Calculated properties

A Co_V center in cubic Rb2LiVF6 (Fm-3m, cubic) (1 in every 4 substituted) was studied in LDA, where its net spin moment of the cell equals 8.512 μB and its largest spin moment on one atom equals 2.749 μB.
Ga substituting for Si in Mg3ZnSi2O8 (P-3m1) (1 in 6) was studied in mTASK, where its net spin moment of the cell equals 0.999 μB and its largest spin moment on one atom equals 0.139 μB.
Within r2SCAN, an O_F center (next to 1 Al) in orthorhombic Na2MgAlF7 (Imma, orthorhombic) (1 in every 28 substituted) is found to have a net spin moment of the cell of 1 μB and a largest spin moment on one atom of 0.814 μB.
Within PBEsol, an Ag_Hg center in trigonal HgZn2S2Se (P3m1, trigonal) (1 in every 4 substituted) (remark: doubtful: the moment doesn't fit the electron count, so bands are partly filled on this k-mesh) is found to have a net spin moment of the cell of 0.553 μB and a largest spin moment on one atom of 0.081 μB.
Within HSEsol, a Mo_Cr center (site 1 of 2) in rhombohedral HfNb2Cr2N5 (R3m, rhombohedral) (1 in every 8 substituted) (remark: doubtful: the cells may differ in a second way, such as a distortion that only some of them made, so their differences needn't come from the stated change) is found to have a net spin moment of the cell of 16.09 μB.
Within AM05, Au substituting for In in corundum-type In2O3 (R-3c) (1 in 12) is found to have a net spin moment of the cell of 1.96 μB and a largest spin moment on one atom of 0.785 μB.
A B_Si center in thortveitite-type In2Si2O7 (1 in every 8 substituted) was studied in r2SCAN+rVV10, where its net spin moment of the cell equals 1 μB and its largest spin moment on one atom equals 0.553 μB.
A S_I center (site 2 of 2) in tetragonal Na5BrI4 (I4/mmm, tetragonal) (1 in every 12 substituted) was studied in PBEsol, where its net spin moment of the cell equals 1 μB and its largest spin moment on one atom equals 0.642 μB.